{"compound": "Nb3B2", "space_group": "P4/mbm, no. 127", "system": "(100) surface plane, 6.2 Å thick film", "method": "GGA-PBEsol", "calculated electronic band gap [eV]": 0.0, "observed": "bulk Nb3B2 (P4/mbm): band gap = 0 eV (metallic, no gap)"}